Zn6Cd2S5Te3 in P3m1, Cu_Zn (site 5 of 6), 1 in 18; LDA (remark: doubtful: it includes the strain energy of another functional's geometry); substitution energy E_sub 0.72 eV
Al4Cu3Mn in P4/mmm; SevenNet-l3i5 (machine-learned potential); formation energy -0.24 eV/atom